Simulation summary

HSE12s predicts that YZrZnCd (I4/mmm, no. 139) (remark: without LO-TO splitting) has a maximum zone-center phonon frequency (no LO-TO splitting) of 188 cm-1.

r²SCAN gives Ni₂Ag₃ (R3̄m, no. 166) (remark: without LO-TO splitting) a maximum zone-center phonon frequency (no LO-TO splitting) of 225 cm-1.

SevenNet-l3i5 (machine-learned potential) gives Cu₂GeS₂Te (Imm2, no. 44) (uniaxially strained by -1% along [010]) (remark: without LO-TO splitting) a maximum zone-center phonon frequency (no LO-TO splitting) of 325 cm-1.

rVV10 predicts that WZrS₂Se₂ (P3m1, no. 156) (fixed WVS₂Se₂ cell) (remark: without LO-TO splitting) has a maximum zone-center phonon frequency (no LO-TO splitting) of 394 cm-1.

GGA-PBEsol gives Mg₄PtAgGe₂ (P6̄m2, no. 187) (remark: without LO-TO splitting) a maximum zone-center phonon frequency (no LO-TO splitting) of 312 cm-1.

r²SCAN predicts that AgAl₃ (Cmcm, no. 63) (remark: without LO-TO splitting) has a maximum zone-center phonon frequency (no LO-TO splitting) of 312 cm-1.

PET-OMat-S (machine-learned potential) predicts that B2 TiCo (Pm-3m) (+4.5% shear strain between [001] and [110]) (remark: without LO-TO splitting) has a maximum zone-center phonon frequency (no LO-TO splitting) of 233 cm-1.

r²SCAN gives Pb₆SSe₅ (C2/m, no. 12) (remark: without LO-TO splitting) a maximum zone-center phonon frequency (no LO-TO splitting) of 166 cm-1.

PET-MAD-S 1.6 (machine-learned potential) gives InAl3P3As (P3m1) (remark: without LO-TO splitting) a maximum zone-center phonon frequency (no LO-TO splitting) of 460 cm-1.

GGA-PBEsol predicts that Nb₂WAu₂ (I4/mmm, no. 139) (remark: without LO-TO splitting) has a maximum zone-center phonon frequency (no LO-TO splitting) of 220 cm-1.

GGA-PBEsol gives Sr₂CuZnO₄ (P4/mmm, no. 123) (biaxial ε∥ = -1%, (001) plane) (remark: without LO-TO splitting) a maximum zone-center phonon frequency (no LO-TO splitting) of 749 cm-1.

GGA-PBEsol gives CsAuCdSe₂ (Cmme, no. 67) (biaxial ε∥ = +1.5%, (001) plane) (remark: without LO-TO splitting) a maximum zone-center phonon frequency (no LO-TO splitting) of 234 cm-1.

HSE predicts that BaSn₂Te₃ (P3̄m1, no. 164) (remark: without LO-TO splitting) has a maximum zone-center phonon frequency (no LO-TO splitting) of 133 cm-1.

PET-OMat-S+D3(BJ) (machine-learned potential) predicts that Hf₂ZrSnSe₈ (P3m1, no. 156) (remark: without LO-TO splitting) has a maximum zone-center phonon frequency (no LO-TO splitting) of 263 cm-1.

SevenNet-l3i5 (machine-learned potential) gives Ca3AlN (Pm-3m) (remark: without LO-TO splitting) a maximum zone-center phonon frequency (no LO-TO splitting) of 340 cm-1.

HISS gives Ta₃Pt₄ (I4/mmm, no. 139) (remark: without LO-TO splitting) a maximum zone-center phonon frequency (no LO-TO splitting) of 199 cm-1.